Formula; Space group; Case; Method; Remark; Result
GaP; F-43m; intrinsic stacking fault (ISF) on (111), normal strain of +3% across the plane (positive = tensile), σ⊥ held at the resulting value and its work included, one per 45 Å in a periodic cell; HSE06 on r²SCAN geometries; not checked against measurements; "theoretical band-gap shrinkage 0.026 eV; valence band maximum relative to that of the perfect crystal 0.021 eV; CBM shift relative to the perfect crystal -0.005 eV; theoretical band gap of the unfaulted crystal 2.198 eV"
SiC; P6_3mc; single Shockley stacking fault (1SSF) (3,1) on the (0001) plane, 4H stacking, Zhdanov indices ordered towards the Si face, ε⊥ = −3%, negative for compression, with work against the corresponding constant stress counted, fault periodicity 49 Å; HSE06 on r²SCAN geometries; "not checked against measurements; a shift away from the gap comes only from the repetition"; "theoretical band-gap shrinkage 0.282 eV; valence band maximum relative to that of the perfect crystal -0.008 eV; CBM shift relative to the perfect crystal -0.290 eV"
InSb; F-43m; coherent (111) twin boundary, rotational twin, in-plane biaxial tension, ε = +2%, periodic array with 34 Å spacing; TASK on r²SCAN geometries; not checked against measurements; "theoretical band-gap shrinkage 0.060 eV; valence band maximum relative to that of the perfect crystal 0.055 eV; CBM shift relative to the perfect crystal -0.005 eV"
Ge; P6_3/mmc; (0001) intrinsic stacking fault with ...ABABCACA... stacking, repeat distance 53 Å; HSE06 on r²SCAN geometries; a shift away from the gap comes only from the repetition; "theoretical band-gap shrinkage -0.026 eV; valence band maximum relative to that of the perfect crystal -0.017 eV; CBM shift relative to the perfect crystal 0.008 eV"
BN; P6_3mc; (0001) lamella of four cubic-stacked layers, both boundaries taken together, periodic images 55 Å apart; DFT (r2SCAN); not checked against measurements; "theoretical band-gap shrinkage 0.429 eV; valence band maximum relative to that of the perfect crystal 0.013 eV; CBM shift relative to the perfect crystal -0.416 eV"
InP; F-43m; intrinsic stacking fault on (111), under 3% compressive strain along the plane's normal, counting the work against that constant stress, repeated every 46 Å; DFT (r2SCAN); "not checked against measurements; a shift away from the gap comes only from the repetition"; "theoretical band-gap shrinkage -0.025 eV; valence band maximum relative to that of the perfect crystal -0.009 eV; CBM shift relative to the perfect crystal 0.016 eV"
BP; F-43m; (112) antiphase boundary, arithmetic mean for a pair of non-identical boundaries, recurring at 30 Å intervals; DFT (r2SCAN); not checked against measurements; "theoretical band-gap shrinkage 0.566 eV; valence band maximum relative to that of the perfect crystal 0.214 eV; CBM shift relative to the perfect crystal -0.352 eV"
CdTe; F-43m; coherent (111) twin boundary, rotation-type twin, compressed by 3% perpendicular to the fault plane, constant-stress enthalpy including the work term, boundary-to-boundary separation 36 Å; HSE06 on r²SCAN geometries; "not checked against measurements; a shift away from the gap comes only from the repetition"; "theoretical band-gap shrinkage -0.012 eV; valence band maximum relative to that of the perfect crystal -0.006 eV; CBM shift relative to the perfect crystal 0.007 eV"
GaAs; F-43m; intrinsic stacking fault (ISF) on (111), compressed by 3% perpendicular to the plane, with the work term for that constant stress included, periodic images 44 Å apart; TASK on r²SCAN geometries; "not checked against measurements; a shift away from the gap comes only from the repetition"; "theoretical band-gap shrinkage 0.114 eV; valence band maximum relative to that of the perfect crystal -0.010 eV; CBM shift relative to the perfect crystal -0.124 eV"
GaSb; F-43m; coherent (111) twin boundary, rotation twin, +3% strain along the plane normal (tension positive), mechanical work at that constant stress taken into account, period 36 Å; TASK on r²SCAN geometries; "not checked against measurements; a shift away from the gap comes only from the repetition"; "theoretical band-gap shrinkage 0.000 eV; valence band maximum relative to that of the perfect crystal 0.008 eV; CBM shift relative to the perfect crystal 0.008 eV"
AlSb; F-43m; (110) antiphase boundary, compressed by 3% perpendicular to the plane, with the work term for that constant stress included, periodic images 30 Å apart; HSE06 on r²SCAN geometries; not checked against measurements; "theoretical band-gap shrinkage 0.297 eV; valence band maximum relative to that of the perfect crystal 0.239 eV; CBM shift relative to the perfect crystal -0.058 eV; theoretical band gap of the unfaulted crystal 1.508 eV"
GaN; F-43m; intrinsic stacking fault (ISF) on (111), repeat distance 44 Å; DFT (r2SCAN); "not checked against measurements; a shift away from the gap comes only from the repetition"; "theoretical band-gap shrinkage 0.014 eV; valence band maximum relative to that of the perfect crystal 0.028 eV; CBM shift relative to the perfect crystal 0.014 eV"
AlAs; F-43m; shifted (110) APB, translation state displaced in-plane from the ideal structure, recurring with a period of 30 Å; HSE06 on r²SCAN geometries; "not checked against measurements; a shift away from the gap comes only from the repetition"; "theoretical band-gap shrinkage 0.187 eV; valence band maximum relative to that of the perfect crystal 0.217 eV; CBM shift relative to the perfect crystal 0.030 eV"
InAs; F-43m; antiphase boundary on (110), after sliding sideways from the ideal structure, repeated every 30 Å; HSE06 on r²SCAN geometries; "not checked against measurements; the cell has little or no gap"; "theoretical band-gap shrinkage 0.308 eV; valence band maximum relative to that of the perfect crystal 0.306 eV; CBM shift relative to the perfect crystal -0.002 eV; theoretical band gap of the unfaulted crystal 0.345 eV"
ZnTe; F-43m; (110) antiphase boundary, 31 Å between successive planar defects, 2% biaxial in-plane compression, following lateral sliding out of the ideal configuration; DFT (r2SCAN); not checked against measurements; "theoretical band-gap shrinkage 1.097 eV; valence band maximum relative to that of the perfect crystal 0.362 eV; CBM shift relative to the perfect crystal -0.735 eV"